Computed values

Ti5Al2C2N (space group R-3m), neutral O interstitial, 40-atom cell by r2SCAN -> greatest distance moved by any host atom 0.125 Å
HfCo₂P₂ (space group P3̄m1), Nᵢ⁰ center, 30-atom cell by r2SCAN -> greatest distance moved by any host atom 0.569 Å
Mo3VS6Se2 (space group Cm), neutral V interstitial, 24-atom cell by r2SCAN+D3(BJ) (remark: doubtful: the cells may differ in a second way, such as a distortion that only some of them made, so their differences needn't come from the stated change) -> greatest distance moved by any host atom 0.932 Å
Ca₂Pb (space group Pnma), Cuᵢ⁰ center, 24-atom cell by PBEsol -> greatest distance moved by any host atom 0.540 Å
Sc₂ZrS₃ (space group P6₃/mmc), Sᵢ⁰ center, 36-atom cell by r2SCAN (remark: doubtful: the result may have an error that comes from the set-up or the analysis) -> greatest distance moved by any host atom 2.489 Å
pašavaite (Pd₃Pb₂Te₂), Bᵢ⁰ center, 28-atom cell by r2SCAN -> greatest distance moved by any host atom 0.932 Å
SrLaRh2N2 (space group P-4m2), neutral N interstitial, 24-atom cell by r2SCAN -> greatest distance moved by any host atom 0.146 Å
Zn₇Se₆Te (space group Imm2), Cuᵢ⁰ center, 28-atom cell by r2SCAN -> greatest distance moved by any host atom 0.353 Å
NbRuPt₂ (space group P4/mmm), Hᵢ⁰ center, 32-atom cell by r2SCAN -> greatest distance moved by any host atom 0.114 Å
K2UF6 (space group P-62m), neutral F vacancy (5-fold site), 27-atom cell by PBEsol -> greatest distance moved by any host atom 0.384 Å
Cu₂Ni₃Ge₂ (space group R3̄m), Cᵢ⁰ center, 28-atom cell by r2SCAN -> greatest distance moved by any host atom 1.096 Å
MgCd₄Zn₃O₈ (space group P3m1), Cdᵢ⁰ center, 48-atom cell by r2SCAN -> greatest distance moved by any host atom 2.462 Å